c-Si, complex formed by F at an interstitial site and an Au substitutional (F_{i}–Au_{Si}), charge 0, spin 1, about Cs symmetry, nucleus: Si with 4 Si at 2.34 to 2.36 Å, 3.73 Å from the atom with the most spin, mean of 2 alike by HSE06 (remark: the ground state is unsure; the isotropic part lacks core polarization) -> isotropic ²⁹Si hyperfine parameter A_iso -16.8 MHz, axial component b of the ²⁹Si hyperfine tensor (A∥ = a + 2b) -2.50 MHz